α-Si₃N₄, point defect Liᵢ by HSE06 (remark: this charge state isn't settled) => Li–N nearest-neighbour bond length for charge -1 2.23 angstrom
wurtzite GaN (space group P63mc), Li on Ga's site by r2SCAN (remark: this charge state isn't settled) => Li–N nearest-neighbour bond length for charge 0 2.01 angstrom, displacement of Li from the lattice site in charge state 0 0.03 angstrom